Calculated properties

compound  space group  functional  result
B1 Rh1 Ta1  No. 63  r²SCAN  theoretical energy gap 0.00 eV
La3Pd4Ga7  Immm  r²SCAN  formation energy per atom -0.78 eV/atom